Calculations on the loss of one H atom from adsorbed CH₃NC to the Ru(0001) surface, leaving CH₂NC* and H* with harmonic transition-state theory on optB88-vdW//rev-vdW-DF2 (remark: the same calculation in rev-vdW-DF2 missed its lab check on barriers) yield a log₁₀ of the forward rate constant kf (s⁻¹) at 200 °C of 5.1, a log₁₀ of the forward rate constant kf (s⁻¹) at 300 °C of 6.4, a log₁₀ of the forward rate constant kf (s⁻¹) at 400 °C of 7.3 and a 300 °C reverse rate constant per site at unit coverages, log10(k/s⁻¹) of 6.4.
Calculations on the reaction Zn(Me-amd)* → Zn* + Me-amd* on Rh(111) (Me-amd: N,N'-dimethylacetamidinate) with harmonic transition-state theory on RPBE//rev-vdW-DF2 yield a log₁₀ of the forward rate constant kf (s⁻¹) at 200 °C of 12.6, a log₁₀ of the forward rate constant kf (s⁻¹) at 300 °C of 12.6, a log₁₀ of the forward rate constant kf (s⁻¹) at 400 °C of 12.6 and a 300 °C reverse rate constant per site at unit coverages, log10(k/s⁻¹) of 8.5.
With harmonic transition-state theory on RPBE//rev-vdW-DF2, we obtain for the reaction MoCp(CO)2(NO)* → MoCp(CO)(NO)* + CO* on Mo(321) precovered with 1.8 (Cp) per nm² (1.67 nm² cell) (remark: an adsorbed state may be short-lived; may be too fast, as any rise to the separated fragments isn't counted) a log₁₀ of the forward rate constant kf (s⁻¹) at 200 °C of 8.1, a log₁₀ of the forward rate constant kf (s⁻¹) at 300 °C of 8.9 and a log₁₀ of the forward rate constant kf (s⁻¹) at 400 °C of 9.5.